Computed values

formula & case & method & remark & log10 of the defect's own diffusion coefficient in cm²/s at 300 °C (along [100]) & log10 of the surface mass-transport diffusivity δD in cm³/s at 100 °C (along [100], stoichiometric crystal) & log10 of the surface mass-transport diffusivity δD in cm³/s at 300 °C (along [100], stoichiometric crystal) & log10 of the surface mass-transport diffusivity δD in cm³/s at 400 °C (along [100], stoichiometric crystal) \\
\hline
the Ti adatom on Si/Ti-terminated C49 TiSi2(001) & ideal cut & PBEsol + transition-state theory with r2SCAN vibrations & the same calculation in r2SCAN missed its lab check on pure metals' adatoms; its lowest form is Ti on Si's site plus Si adatom; uses lower magnetic states in which it wasn't relaxed; this ideal face wouldn't be stable in equilibrium & -13.7 & -48.7 & -34.9 & -31.0 \\